{"compound": "NH2/NH-terminated amorphous Si3N4 (4.3 NH2/nm², 4.3 NH/nm²)", "system": "bis(ethylcyclopentadienyl)ruthenium adsorbed on a full inhibitor layer of pivalic acid (bound by tBuCOOH + NH2* → C5H9O2* + NH3; 3.4 per nm²), in-plane cell area 1.16 nm²", "method": "transition-state theory on ωB97M-V//r2SCAN+rVV10", "remark": "not checked against measurements; one patch of a glass that a learned potential made; the slab has a lower form; with estimated vibrations", "decadic logarithm of the molecular desorption rate constant in s⁻¹ at 150 °C": 10.8, "decadic logarithm of the molecular desorption rate constant in s⁻¹ at 250 °C": 12.3}
{"compound": "H-saturated 4H-SiC(000-1)", "system": "reaction CH3(g) + H* → CH4(g) (abstraction by a radical) at a surface C atom, in-plane supercell area 0.98 nm²", "method": "ωB97M-V//r2SCAN+rVV10 with a CCSD(T) cluster correction", "remark": "not checked against measurements", "adsorption energy of the reactant before it reacts (negative values mean binding) [eV]": -0.11, "reaction energy from separated reactants to separated products [eV]": -0.19, "reaction energy excluding product desorption (separated reactants to adsorbed products) [eV]": -0.33, "energy cost of desorbing the gaseous product from the surface [eV]": 0.14}